Calculations on a parallel bilayer of PtS2 on GaS in AbbA AbC stacking (stacking order: bottom → top, anions: uppercase, in-plane lattices: strained to match) with LDA (remark: not checked against measurements) yield a total energy with respect to AbbA BcA stacking of 74.55 meV per unit cell, an interlayer spacing d (between the facing atomic planes) of 3.681 Å and a change in electrostatic potential from the bottom vacuum to the top vacuum of -58.9 mV.